{"formula": "trigonal Co4NbTa", "sg": "P-3m1", "xc": "MACE-MPA-0 (machine-learned potential)", "compression modulus [GPa]": 215}
{"formula": "AgPtCu", "sg": "P3m1", "case": "Au substituting for Pt, 25% Au", "xc": "revPBE", "density of states within about 0.4 eV of the Fermi energy [states/eV per atom]": 0.417}
{"formula": "trigonal BiPdPtSb", "sg": "P3m1", "case": "(11-20) surface, 6.3 Å film", "xc": "GGA-PBEsol", "surface formation energy [J/m2]": 0.89}
{"formula": "AgGaSeTe", "sg": "Cc", "case": "(010) surface, 8.6 Å film", "xc": "GGA-PBEsol", "surface formation energy [J/m2]": 0.32}